Computed values

| formula | symmetry | system | method | remark | result |
|---|---|---|---|---|---|
| tetragonal LaPd$_{2}$Sb$_{2}$ | No. 129 | (100) surface, film thickness 7.0 Å | DFT (PBEsol) | doubtful | mean density of states in a window of roughly ±0.2 eV centred on E$_{F}$ 0.521 states/eV per atom |
| α-tungsten diphosphide | - | (110) surface, film thickness 8.7 Å | optB88-vdW | - | work function φ 5.12 eV |
| monoclinic Ag$_{4}$Al$_{3}$GaS$_{8}$ | No. 5 | - | r2SCAN meta-GGA | - | m$_{e}$* 0.23 m_e |
| trigonal Cs$_{2}$NaFeH$_{6}$ | No. 164 | (11$\bar{2}$0) surface, film thickness 9.2 Å | HSE06 hybrid DFT | - | ionisation energy 3.64 eV |
| cubic cesium hexachlororuthenate(IV) | No. 225 | (110) surface, film thickness 7.2 Å | HSE06 hybrid DFT | - | largest local magnetic moment (spin contribution) 1.537 μ_B |
| CoGaSn | F-43m | Pb substituting for Ga, 1 in 8 | rev-vdW-DF2 | doubtful: it includes the strain energy of another functional's geometry | substitution energy 1.39 eV |
| Mg2Rh9Zn | P4/mmm | Cu substituting for Rh (site 1 of 4), 1 in 36 | r²SCAN+D3(BJ) | - | mean density of states in a window of roughly ±0.4 eV centred on E$_{F}$ 1.007 states/eV per atom |
| orthorhombic InNiO$_{3}$ | No. 62 | (001) surface, film thickness 5.1 Å | DFT-LDA | - | largest local magnetic moment (spin contribution) 0.668 μ_B |
| BaAgSeF | P4/nmm | Sr substituting for Ba, 1 in 8 | r²SCAN0 | - | calculated largest E$_{g}$ near the Fermi energy 3.218 eV; calculated E$_{LUMO}$ − E$_{HOMO}$ 3.218 eV |
| monoclinic Ga$_{8}$PAs$_{7}$ | No. 8 | Si substitutional on Ga (Si$_{Ga}$) (site 2 of 8), 1 of 16 replaced | r²SCAN+rVV10 | doubtful: it includes the strain energy of another functional's geometry | substitution energy 1.61 eV |
| Sc2PBi | P63/mmc | (11-20) surface, 9.4 Å film | DFT (PBEsol) | - | mean density of states in a window of roughly ±0.2 eV centred on E$_{F}$ 0.703 states/eV per atom |
| CsCl-type ruthenium monosilicide | No. 221 | Sb substitutional on Si (Sb$_{Si}$), 1 of 16 replaced | HSE12 | - | mean density of states in a window of roughly ±0.4 eV centred on E$_{F}$ 0.108 states/eV per atom |
| tetragonal Ca$_{2}$ScAg$_{3}$ | No. 123 | Pd substitutional on Ag (Pd$_{Ag}$) (13-fold site), doped with 16.7% palladium | rSCAN | doubtful: the k-mesh, or the interpolation on it, may be too coarse | mean density of states in a window of roughly ±0.4 eV centred on E$_{F}$ 0.631 states/eV per atom |
| tetragonal Hf$_{5}$Te$_{4}$ | No. 87 | (110) surface, film thickness 22.5 Å | r2SCAN meta-GGA | - | work function φ 3.48 eV |
| tetragonal V$_{3}$Ga$_{2}$ | No. 127 | - | PET-OMat-S (machine-learned potential) | without LO-TO splitting | highest optical phonon frequency at Γ 352 cm⁻¹ |
| Y9In3N2 | P-3m1 | Fe substituting for In (site 2 of 2), 1 in 6 | r²SCAN+rVV10 | - | substitution energy 2.56 eV |